Mo(110) with half a monolayer of O adsorbed at three-fold hollows in a (2×1) pattern, surface Mo atom (bonded to 2 O and 10 Mo, and to O of the adsorbate; 1.1 Å below the adsorbate-free surface's top heavy atom) beside reacted SiMe3(OEt) (split into C3H9Si (on O) and C2H5O (on Mo)), coverage 0.89 per nm² by r²SCAN+rVV10 (remark: other products may be lower) => Mo-O bond length (min) 2.03 Å, largest bonded Mo–O distance 2.25 Å, smallest bonded Mo–Mo distance 2.67 Å, largest bond length d(Mo–Mo) 3.18 Å, interatomic distance of the Mo-O bond (substrate to adsorbate) 2.22 Å
Pt(111) (clean surface), Mo atom (in ClMoO2; bonded to 2 O and Cl, and to 2 Pt of the surface) of the adsorbed product of the step MoO2Cl2 → MoO2Cl* + Cl*, coverage 0.94 per nm² by r²SCAN+rVV10 (remark: the program warned about the relaxation's electronic state; the product may have lower forms) => Mo-O bond length (min) 1.68 Å, largest bonded Mo–O distance 1.77 Å, d(Mo–Cl) 2.26 Å, min. Mo-Pt bond length (to surface) 2.48 Å, largest Mo(adsorbate)–Pt(surface) bond distance 3.17 Å, z − z(top heavy atom of the adsorbate-free surface) 2.3 Å
OH/H-terminated Si(100)-(2×1) (one of each per dimer, all OH on the same side of the dimer row), Mo atom (in ClMoO2; bonded to 2 O and Cl, and to O of the surface) of the adsorbed product of the step O-H* + MoO2Cl2 → O-MoO2Cl* + HCl, coverage 0.85 per nm² by r²SCAN+rVV10 (remark: the product may have lower forms) => Mo-O bond length (min) 1.68 Å, largest bonded Mo–O distance 1.69 Å, d(Mo–Cl) 2.29 Å, bond length between adsorbate Mo and surface O 1.86 Å, z − z(top heavy atom of the adsorbate-free surface) 0.9 Å
Ru(0001)-(2×2) with 0.25 ML of O in hcp sites, Mo atom (in ClMoO2; bonded to 2 O and Cl, and to O of the surface) of reacted MoO2Cl2 (split into ClMoO2 (on O and Ru) and Cl (on Ru)), coverage 0.99 per nm² by r²SCAN+rVV10 (remark: other products may be lower) => Mo-O bond length (min) 1.75 Å, largest bonded Mo–O distance 1.79 Å, d(Mo–Cl) 2.27 Å, bond length between adsorbate Mo and surface O 1.94 Å, z − z(top heavy atom of the adsorbate-free surface) 1.2 Å